Simulation summary

Crystal & Symmetry & Case & Functional & Remark & Result \\
\hline
Ta2AlC & P63/mmc & Sc on Ta's site & optB86b-vdW on r²SCAN geometries & not checked against measurements & solution energy of Sc relative to bulk Sc and bulk Ta -0.51 eV \\
bare α-Al2O3(0001) & - & Ta atom (bonded to 4 N, and to O of the surface) of intact adsorbed Ta(NtBu)(NEt2)3, coverage 0.73 per nm² & r²SCAN ΔSCF on r²SCAN+rVV10 geometries & not checked against measurements; partly dissociated, with a bond stretched by over 18%; less sure for a transition metal in a compound & core-level Ta 4f7/2 binding-energy shift (relative to Ta bonded to 4 N in gaseous Ta(NtBu)(NEt2)3) 1.20 eV; initial-state part of the Ta 4f7/2 shift (relative to Ta bonded to 4 N in gaseous Ta(NtBu)(NEt2)3) 1.97 eV; final-state (screening) part of the Ta 4f7/2 shift (relative to Ta bonded to 4 N in gaseous Ta(NtBu)(NEt2)3) -0.77 eV \\
the reaction C6H6* → CHCHCHCHCHCH* on Rh(100) & - & - & rev-vdW-DF2 & not checked against measurements & energy change of the surface reaction, each species adsorbed on its own 0.79 eV \\
beta-Ga2O3 & C2/m & C on O's site next to Fe on Ga's site, charge +3, spin 2, on the Ga site with 6 O at a mean 2.00 Å and the O site with 3 Ga at a mean 1.87 Å, about Cs symmetry, nucleus: O with 3 Ga at 1.93 to 2.03 Å and 1 Fe at 1.97 Å, 1.97 Å from the atom with the most spin, mean of 2 alike & r²SCAN on HSE06 geometries & - & atomic spin population (Voronoi partitioning) 0.091 electrons \\
hydroxylated α-cristobalite SiO2(101) (single silanols, 4.9 OH/nm²) & - & reaction O-Sn(NMe2)(OH)2* + H2O → O-Sn(OH)3* + HNMe2 (co-reactant's ligand exchange; following O-H* + Sn(NMe2)4 → O-Sn(NMe2)3* + HNMe2 and then O-Sn(NMe2)3* + H2O → O-Sn(NMe2)2(OH)* + HNMe2 and then O-Sn(NMe2)2(OH)* + H2O → O-Sn(NMe2)(OH)2* + HNMe2; the grafted Sn is bonded to one O of the surface), 1.63 nm² supercell & HSE06-D3(BJ)//r²SCAN+rVV10 with a CCSD(T) cluster correction & not checked against measurements & initial-state adsorption energy ΔE_ads (negative if energetically favourable) -0.63 eV; E(separated products) − E(separated reactants) -0.01 eV; ΔE (separated reactants → adsorbed products, before desorption) -1.30 eV; gaseous product desorption energy 1.30 eV \\
amorphous oxide of In and Ga in the atomic ratio 3:1 & - & O atom (neighbours Ga at 1.81 Å (which has 4 O), Ga at 1.87 Å (5 O), In at 2.20 Å (6 O)), quenched structure 5, no defects, broadening of 1 eV, energy axis shifted so the ZnO peak matches experiment & r²SCAN with a full core hole & not checked against measurements; a learned potential made the glass & X-ray absorption cross-section σ at O K-edge peak 1 of 3 1.18 Mb; oxygen K-edge photoabsorption cross section at peak 2 of 3 0.76 Mb; O K-edge absorption cross section at the 3rd of 3 peaks 0.77 Mb \\
polar orthorhombic (Pca21) ZrO2 with Sc on 12.5% of the cation sites and W on 6.25% of the cation sites & - & stress-free, one quasi-random Zr26Sc4W2O64 cell, uniform polarization reversal through the tetragonal structure & DFT-r2SCAN & the same calculation in r2SCAN+rVV10 missed its lab check; real films switch at far lower fields & theoretical intrinsic coercivity from the steepest slope of the polarization-reversal path, forward 6.8 MV/cm; backward-switching intrinsic E_c, from the steepest gradient of the energy–polarization path 6.0 MV/cm \\
AlGa3P4 & P-43m, #215 & Au interstitial (Au_i), ordered alloy & DFT-r2SCAN & - & QTAIM charge of the Au atom with the defect in the +1 charge state -0.41 e; QTAIM charge of the Au atom with the defect in the -1 charge state -0.33 e \\
diamond cubic Si & - & Te substitutional next to a S substitutional (Te_Si–S_Si), charge +1, spin 1/2, about Cs symmetry, nucleus: Te with 3 Si at 2.56 to 2.57 Å, part of the defect, 4.04 Å from the atom with the most spin & r²SCAN on HSE06 geometries & probably depends on the cell's size; sensitive to the k-mesh; the isotropic part lacks core polarization; in a test radical the isotropic part was over 25% off the all-electron value & A_iso(¹²⁵Te) -687 MHz; anisotropic ¹²⁵Te hyperfine constant b (A∥ = a + 2b) -8.42 MHz \\
YAG (Al5O12Y3) & - & Ir substitutional on Y (Ir_Y) & G₀W₀@r²SCAN + r²SCAN relaxation energies & spin-orbit coupling matters here, and is left out; less sure for a partly filled d or f shell; the host's gap may be too narrow; not converged with the cell's size; not checked against measurements & (+1/+2) CTL above the VBM 2.00 eV; (-2/-1) CTL above the VBM 4.71 eV \\
Gd:ZrO2 in the antipolar Pbca phase, 12.5 cation% Gd, with compensating V_O on 3.12% of O sites & - & ε_xx = ε_yy = -2% referred to the polar phase's (001) plane, this phase's own lowest-energy orientation, one SQS realization, Zr28Gd4O62 & HSE06 on r²SCAN+rVV10 geometries & not checked against measurements; 4f levels left out & computed bandgap energy (counting any defect levels) 5.24 eV \\
•C≡Si3 center with S added close to the SiO2/4H-SiC{0001} interface & - & depth 0.9 Å in the 4H-SiC, SiO2 on C-face (000-1), interface 2 & HISS & one site in one model; the site was built around H, so may be tight; a lower structure may be missing; not checked against measurements & binding energy of S relative to a free S atom (positive if bound), charge state -1 before and after binding 2.06 eV; energy released on binding a free S atom with the Fermi level at the bottom of the 4H-SiC conduction band 2.06 eV \\